With transition-state theory on rev-vdW-DF2//r2SCAN+rVV10 (no better than guessing on published processes), we obtain for the initial uptake of HfCl4 after the inhibitor iodoethane (100 Pa; a full layer wherever it stays) on bare Cu(111) versus amorphous HfO2 with 6.7 OH per nm² (precursor at 10 Pa) (remark: this method missed its lab check on sticking probabilities; first steps on ideal surfaces, not a film's selectivity; one patch of a glass that a learned potential made; the limits are for a further step that takes 1 s or no time; this approach missed its lab check on selectivity; uptake on HfO2 may be too high) a lower limit of log10 of the uptake-rate ratio Cu(111)/HfO2 at 150 °C of -8.8, a lower limit of log10 of the uptake-rate ratio Cu(111)/HfO2 at 250 °C of -10.2, a lower limit of log10 of the uptake-rate ratio Cu(111)/HfO2 at 350 °C of -11.1, an upper bound of log_10(r_Cu(111)/r_HfO2), r = uptake rate, at 150 °C of 0.0, an upper bound of log_10(r_Cu(111)/r_HfO2), r = uptake rate, at 250 °C of 0.0 and an upper bound of log_10(r_Cu(111)/r_HfO2), r = uptake rate, at 350 °C of -0.1.